BEEF-vdW gives O substituting for N in HfMoN (space group P4/nmm) (1 in 8) an electronic density of states near the Fermi level (within about 0.4 eV) of 0.385 states/eV per atom.
AM05 predicts that the Ga_Si defect (site 5 of 5) in monoclinic W₃Si₅C₈ (space group Cm, no. 8) (on 1 of 10 sublattice sites) has an electronic density of states near the Fermi level (within about 0.4 eV) of 0.211 states/eV per atom.
DFT (r2SCAN) gives orthorhombic Cr₅Pt₃ (space group Cmmm, no. 65) (remark: doubtful) an electronic density of states near the Fermi level (within about 0.4 eV) of 0.553 states/eV per atom, a spin polarisation in the vicinity of the Fermi level of 16.04 % and a maximum atom-resolved spin moment of 3.059 μB.
HSEsol predicts that Co substituting for Ir in LaIrAl2 (space group R3m) (1 in 16) has an electronic density of states near the Fermi level (within about 0.4 eV) of 0.541 states/eV per atom.
BEEF-vdW gives the Pb_In defect in orthorhombic ZrZnInAl (space group Pmmm, no. 47) (on 1 of 8 sublattice sites) an electronic density of states near the Fermi level (within about 0.4 eV) of 0.299 states/eV per atom.
DFT (r2SCAN) predicts that a neutral Pt vacancy (site 3 of 4) in ZrTi2Pt9 (space group P4/mmm) (24-atom cell) (remark: doubtful: the average over energy may be far from the value at the Fermi level itself, and can even change the other way) has an electronic density of states near the Fermi level (within about 0.4 eV) of 0.534 states/eV per atom.
DFT (r2SCAN) gives the V_As (q = 0) defect in hexagonal SrRhAs (space group P6₃/mmc, no. 194) (24-atom supercell) an electronic density of states near the Fermi level (within about 0.4 eV) of 0.691 states/eV per atom.
SG4 gives the V_Ge (q = 0) defect (site 6 of 13) in monoclinic Sn₃Ge₁₃ (space group Cm, no. 8) (48-atom supercell) an electronic density of states near the Fermi level (within about 0.4 eV) of 0.175 states/eV per atom.
DFT (r2SCAN) predicts that the Te_Pt (q = 0) defect (next to 3 S and 3 Se) in trigonal Pt₃S₂Se₂Te₂ (space group P3m1, no. 156) (36-atom supercell) has an electronic density of states near the Fermi level (within about 0.4 eV) of 0.281 states/eV per atom.
DFT-PBEsol predicts that the Pt_Ru defect (site 4 of 4) in trigonal Ru₄Co₇Ni (space group P3m1, no. 156) (dopant: Pt, 25%) (remark: doubtful: the cells may be in different spin or electronic states, so their differences needn't come from the stated change) has an electronic density of states near the Fermi level (within about 0.4 eV) of 1.124 states/eV per atom, a spin polarisation in the vicinity of the Fermi level of -24.95 % and a total magnetic moment per cell of 8.659 μB.
WC predicts that MnIr4 (space group I4/m) (remark: not the ground state) has an electronic density of states near the Fermi level (within about 0.4 eV) of 1.004 states/eV per atom, a spin polarisation in the vicinity of the Fermi level of 17.82 % and a maximum atom-resolved spin moment of 2.701 μB.
hybrid DFT (HSE06) predicts that the V_Al (q = 0) defect (next to 12 Ti) in monoclinic Ti₈Al₃ (space group C2/m, no. 12) (33-atom supercell) has an electronic density of states near the Fermi level (within about 0.4 eV) of 0.697 states/eV per atom.
LDA (VWN) gives the Pb_Mo defect in β-MoGe₂ (space group I4/mmm, no. 139) (dopant: Pb, 20%) an electronic density of states near the Fermi level (within about 0.4 eV) of 0.447 states/eV per atom.
DFT (LDA) gives tetragonal Ba₂IrAgC (space group P4/mmm, no. 123) an electronic density of states near the Fermi level (within about 0.4 eV) of 0.432 states/eV per atom.
HISS gives the Rh_Ir defect (13-fold site) in tetragonal Ir₃Si (space group I4/mcm, no. 140) (dopant: Rh, 16.7%) an electronic density of states near the Fermi level (within about 0.4 eV) of 0.370 states/eV per atom.
BEEF-vdW gives the V_Ru (q = 0) defect in hexagonal RuCo₃ (space group P6̄m2, no. 187) (36-atom supercell) an electronic density of states near the Fermi level (within about 0.4 eV) of 1.202 states/eV per atom, a spin polarisation in the vicinity of the Fermi level of -27.47 % and a maximum atom-resolved spin moment of 1.702 μB.
DFT (r2SCAN) gives orthorhombic Sc₄PSeS₂ (space group Imma, no. 74) an electronic density of states near the Fermi level (within about 0.4 eV) of 0.463 states/eV per atom.
r2SCAN+rVV10 predicts that monoclinic Nb₄GeSe₈ (space group C2/m, no. 12) has an electronic density of states near the Fermi level (within about 0.4 eV) of 0.489 states/eV per atom.
DFT-PBEsol predicts that the Nb_Pt defect (site 3 of 3) in tetragonal Pt₃Al (space group P4/mbm, no. 127) (on 1 of 24 sublattice sites) has an electronic density of states near the Fermi level (within about 0.4 eV) of 0.446 states/eV per atom.
DFT-PBEsol gives the As_Si defect in trigonal Sc₆PdSi₂ (space group P31m, no. 157) (on 1 of 6 sublattice sites) (remark: doubtful: the cells may differ in a second way, such as a distortion that only some of them made, so their differences needn't come from the stated change) an electronic density of states near the Fermi level (within about 0.4 eV) of 1.229 states/eV per atom.
v2-sregTM predicts that orthorhombic Pt₆Ag₂Zn (space group Fmmm, no. 69) has an electronic density of states near the Fermi level (within about 0.4 eV) of 0.870 states/eV per atom.
hybrid DFT (HSE06) predicts that the Au_Zn (q = 0) defect in trigonal Zr₃PtNiAuZn₃ (space group P3, no. 143) (27-atom supercell) has an electronic density of states near the Fermi level (within about 0.4 eV) of 0.493 states/eV per atom.
DFT-PBEsol gives monoclinic Ag₄Cu₄PO₅ (space group C2, no. 5) (near pair) an electronic density of states near the Fermi level (within about 0.4 eV) of 0.271 states/eV per atom, a total magnetic moment per cell of 0.099 μB and a maximum atom-resolved spin moment of 0.353 μB.
N12 predicts that the Ag_Po defect in tetragonal Hg₂PoTe (space group P4/mmm, no. 123) (on 1 of 8 sublattice sites) has an electronic density of states near the Fermi level (within about 0.4 eV) of 0.541 states/eV per atom.